1. amorphous HfO2 with 6.7 OH/nm² after Mo(cht)(CO)3 → Mo(cht)(CO)2* + CO, reaction Mo(cht)(CO)2* + H2 → MoH(cht)(CO)2* + H* (with that H on an atom that held the fragment, with further changes of bonds), 1.19 nm² cell, gas at 10 Pa: transition-state theory on r²SCAN+rVV10 (remark: not checked against measurements; one patch of a glass that a learned potential made; other bonds change too; the precursor's own reaction is doubtful; the reference surface relaxed to a lower form; the saddle may be that of another motion; the surface rearranged as it relaxed; with estimated vibrations) log10 of the prefactor of the reaction from the adsorbed state in s⁻¹ at 250 °C 11.4, log10(k/s⁻¹) from the adsorbed state at 250 °C 2.2
2. clean (100)-oriented TiN surface, reaction [C5H9O2]* + Mo(CO)6 → [C5H9O2]Mo(CO)5* + CO at a full inhibitor layer of pivalic acid (bound by tBuCOOH → C5H9O2* + ½ H2; 3.9 per nm²), less one molecule per cell,, 1.78 nm² cell, gas at 10 Pa: transition-state theory on r²SCAN+rVV10 (remark: not checked against measurements; from a constrained structure, not a true saddle; its electronic state is in doubt; with estimated vibrations) log10 of the prefactor of the reaction from the adsorbed state in s⁻¹ at 250 °C 10.6, log10(k/s⁻¹) from the adsorbed state at 250 °C -32.0
3. clean W(110), reaction [C7H5O2]* + Hf(NMe2)4 → NMe2* + [C7H5O2]Hf(NMe2)3* (Hf(NMe2)4 = tetrakis(dimethylamido)hafnium) at a full inhibitor layer of benzoic acid (bound by PhCOOH → C7H5O2* + ½ H2; 2.0 per nm²), 1.48 nm² cell, gas at 10 Pa: transition-state theory on r²SCAN+rVV10 (remark: not checked against measurements; with estimated vibrations) log10 of the prefactor of the reaction from the adsorbed state in s⁻¹ at 250 °C 8.5, log10(k/s⁻¹) from the adsorbed state at 250 °C -14.0
4. bare Ru(0001), reaction [C4H9S]* + CoCp2 → C5H5* + [C4H9S]Co(C5H5) (CoCp2 = bis(cyclopentadienyl)cobalt) at a full inhibitor layer of butanethiol (bound by BuSH → C4H9S* + ½ H2; 5.7 per nm²), less one molecule per cell,, 1.57 nm² cell, gas at 10 Pa: transition-state theory on r²SCAN+rVV10 (remark: not checked against measurements; from a constrained structure, not a true saddle; the true top may be higher; with estimated vibrations) log10 of the prefactor of the reaction from the adsorbed state in s⁻¹ at 250 °C 11.7, log10(k/s⁻¹) from the adsorbed state at 250 °C -5.8